rev-vdW-DF2 predicts that the CH₃CH₂CHCH₂ adsorbate on Ir(100) has a minimum bond length from adsorbed-species carbon to surface iridium of 2.14 Å and a length of the longest C-C bond within the adsorbed species of 1.52 Å.